Computed values

Calculations on diffusion of the interstitial O along the coincidence interface of Al3Sc(111) with Ta-terminated WC-type TaN(0001) (matched at 1:4 surface cells, rotated by 0°, TaN strained by -1.6% and -1.6%) with DFT (r2SCAN) (remark: this method missed its lab check; an idealized interface) yield a defect formation energy at the boundary minus that of the same defect in bulk Al3Sc of -0.22 eV.
With DFT (r2SCAN), we obtain for diffusion of the Al vacancy along the Σ3 (112)[1-10] symmetric tilt grain boundary in L12 Al3Sc (remark: not checked against measurements) a defect formation energy at the boundary minus that of the same defect in bulk Al3Sc of -0.37 eV.
Calculations on diffusion of the interstitial H along the coincidence interface of Al3Sc(111) with Ti-terminated TiN(111) (matched at 1:4 surface cells, rotated by 0°, TiN strained by -3.4% and -3.4%) with DFT (PBEsol) (remark: the same calculation in r2SCAN missed its lab check; an idealized interface) yield a defect formation energy at the boundary minus that of the same defect in bulk Al3Sc of -1.31 eV.
Calculations on diffusion of the Al vacancy along the coincidence interface of Al3Sc(111) with Ti(0001) (matched at 1:4 surface cells, rotated by 0°, Ti strained by -1.6% and -1.6%) with DFT (PBEsol) (remark: the same calculation in r2SCAN missed its lab check; an idealized interface) yield a defect formation energy at the boundary minus that of the same defect in bulk Al3Sc of 0.28 eV.